| formula | method | La-H internuclear distance to the outgoing ligand in the undissociated reactant [Å] | total Wiberg-Mayer bond order to the dissociating ligand | reciprocal of the compliance constant of the bond that breaks [N/m] | Σq_Bader over the atoms of the leaving ligand, reactant state [e] | electronic dissociation energy to unrelaxed fragments [kJ/mol] |
|---|---|---|---|---|---|---|
| gas-phase reaction LaH3 → LaH2 + H | PBE0-D3(BJ) | 2.088 | 0.90 | 107 | -0.63 | 287 |